First-principles data

PBE0-D3(BJ)/SMD//B3LYP-D4 predicts that the aqueous Ga–N oxidation reaction between H<sub>2</sub>O<sub>2</sub> and the Ga(OH)<sub>2</sub>(H<sub>2</sub>O)–NH<sub>2</sub> molecular cluster model of GaN (3 more waters included explicitly, 1 mol dm⁻³ etchant, oxidation proceeds stepwise) (remark: this method missed its lab check; includes the metal's uptake of water; the metal may hold too few waters) has a ΔG of the reactant complex vs. separated reactants (25 °C) of 2.5 kJ/mol, a G(TS1) − ΣG(isolated reactants) at 25 °C (Ga–O bond formation and 2 H transfers) of 55.3 kJ/mol, a Gibbs free energy of the intermediate (bond intact, new non-water ligand on the metal) relative to the separated reactants at 25 °C of 11.7 kJ/mol, a Gibbs free energy change from the free reactants to the second transition state (N–O bond forms as the Ga–N and O–O bonds break and hydrogen is transferred) at 25 °C of 148.5 kJ/mol and a ΔG(separated reactants → product complex) at 25 °C of -83.7 kJ/mol.
r2SCAN-D4/SMD//B3LYP-D4 predicts that aqueous Mo–O hydrolysis (cluster: MoO<sub>2</sub>(OH)-OMoO<sub>2</sub>OH, model for: MoO<sub>3</sub>, reagent: H2O, assisting species: NH<sub>3</sub>) (hydrolysis reaction, 3 additional explicit waters, etchant concentration 1 mol/L) (remark: this method missed its lab check; includes the metal's uptake of water; the metal may hold too few waters; forms with a further bridge, which can be much lower, were left out) has a ΔG of the reactant complex vs. separated reactants (25 °C) of -83.5 kJ/mol, a Gibbs energy of the transition state relative to the separated reactants (Mo-O breaks and H transfer, 25 °C) of -50.6 kJ/mol and a ΔG(separated reactants → product complex) at 25 °C of -59.1 kJ/mol.
LC-ωPBE-D3(BJ)/SMD//B3LYP-D4 gives the aqueous cleavage of the Ge-Si bond of GeH-Si at a corner of a ten-atom cage cut from silicon and capped with H, as on a (111) face, with Si elsewhere (a cluster model of SiGe) by HF (3 further explicit waters, etchant at 1 mol/L, direct path with no adduct) (remark: this method missed its lab check) a ΔG of the reactant complex vs. separated reactants (25 °C) of 27.1 kJ/mol, a ΔG<sub>TS</sub> vs. isolated reactants (Ge–F formation + Ge–Si scission + H transfer, T = 25 °C) of 198.6 kJ/mol and a ΔG(separated reactants → product complex) at 25 °C of 53.4 kJ/mol.
ωB97M-V/C-PCM//B3LYP-D4 predicts that NH<sub>3</sub>-induced splitting of Al(OH)<sub>2</sub>(H<sub>2</sub>O)-NHAl(OH)<sub>2</sub>(H<sub>2</sub>O) (AlN model cluster) at its Al–N bond under aqueous conditions (pathway with the entering group first bound to the metal, at 1 M etchant with 3 more explicit waters) (remark: this method missed its lab check; includes the metal's uptake of water; the metal may hold too few waters; forms with a further bridge, which can be much lower, were left out) has a ΔG of the reactant complex vs. separated reactants (25 °C) of -27.3 kJ/mol, a Gibbs free energy change at 25 °C from the separated reactants to transition state 1 (Al-N bond-forming step) of 10.6 kJ/mol, a Gibbs free energy of the intermediate (bond intact, new non-water ligand on the metal) relative to the separated reactants at 25 °C of -9.6 kJ/mol, a ΔG of TS2 vs. separated reactants (Al–N cleavage, 25 °C) of 37.6 kJ/mol and a ΔG(separated reactants → product complex) at 25 °C of -46.6 kJ/mol.
ωB97M-V/C-PCM//B3LYP-D4 gives the aqueous cleavage of the Si-H bond of Si(SiH3)2(OH)-H (a cluster model of silicon) by F⁻ (3 further explicit waters, etchant at 1 mol/L, associative path) (remark: this method missed its lab check) a ΔG of the reactant complex vs. separated reactants (25 °C) of 21.7 kJ/mol, a Gibbs free energy change at 25 °C from the separated reactants to transition state 1 (Si-F bond-forming step) of 37.8 kJ/mol, a ΔG<sub>IM</sub> relative to the sum of the isolated reactants (adduct intermediate, T = 25 °C) of 25.7 kJ/mol, a Gibbs free energy of TS2 (Si–H cleavage and 2 H transfers) relative to the separated reactants at 25 °C of 74.8 kJ/mol and a ΔG(separated reactants → product complex) at 25 °C of -47.2 kJ/mol.
ωB97M-V/C-PCM//B3LYP-D4 predicts that the Ga–As bond-breaking step in the wet etching of GaAs (modeled by the Ga(OH)<sub>2</sub>(H<sub>2</sub>O)-AsH<sub>2</sub> cluster) by CH3COOH(aq) (pathway with the entering group first bound to the metal, at 1 M etchant with 3 more explicit waters) (remark: this method missed its lab check; includes the metal's uptake of water; the metal may hold too few waters) has a ΔG of the reactant complex vs. separated reactants (25 °C) of -12.2 kJ/mol, a Gibbs energy of the first transition state relative to the separated reactants (3 H transfers, 25 °C) of 106.2 kJ/mol, a Gibbs energy of the first intermediate relative to the separated reactants (with the bond whole and no new group other than water on the metal, 25 °C) of 50.5 kJ/mol, a free energy of the Ga–O bond-forming/H-transfer transition state TS2 at 25 °C relative to the reactants at infinite separation of 46.6 kJ/mol, a relative Gibbs energy ΔG of INT2 (bond uncleaved, incoming non-water group bound to the metal, 25 °C, separated reactants as zero) of 7.6 kJ/mol and a ΔG(separated reactants → product complex) at 25 °C of -0.8 kJ/mol.
ωB97M-V/SMD//B3LYP-D4 predicts that Si nitride Si-N bond cleavage by OH⁻ (Si(NH<sub>2</sub>)<sub>2</sub>(OH)-NHSiH<sub>3</sub> cluster, aqueous phase) (1 further explicit water, etchant at 1 mol/L, associative path) (remark: this method missed its lab check; with so few waters the separated reactants lie too high, so the etchant seems too reactive) has a ΔG of the reactant complex vs. separated reactants (25 °C) of -7.0 kJ/mol, a Gibbs free energy change at 25 °C from the separated reactants to transition state 1 (Si-O bond-forming step) of 41.9 kJ/mol, a ΔG<sub>IM</sub> relative to the sum of the isolated reactants (adduct intermediate, T = 25 °C) of 12.3 kJ/mol, a relative Gibbs energy of TS2 at 25 °C (Si-N cleavage and 2 H transfers, separated reactants set to zero) of 42.5 kJ/mol and a ΔG(separated reactants → product complex) at 25 °C of -31.0 kJ/mol.
r2SCAN-D4/SMD//B3LYP-D4 predicts that the aqueous oxidation of the Si-Si bond of Si(SiH3)2(OH)-SiH3 (a cluster model of silicon) by H2O2 with HCl (3 further explicit waters, etchant at 1 mol/L, its parts already together, multistep oxidation) (remark: this method missed its lab check) has a ΔG of the reactant complex vs. separated reactants (25 °C) of 16.0 kJ/mol, an activation free energy ΔG‡ from the isolated reactants to TS1 at 25 °C (H transfer with formation of the Si-O bond) of 89.2 kJ/mol, a ΔG<sub>IM</sub> relative to the sum of the isolated reactants (adduct intermediate, T = 25 °C) of 80.7 kJ/mol, a Gibbs free energy of TS2 (Si–O bond formation, Si–Si and O–O bond cleavage, 2 H transfers) relative to the separated reactants at 25 °C of 72.7 kJ/mol and a ΔG(separated reactants → product complex) at 25 °C of -501.3 kJ/mol.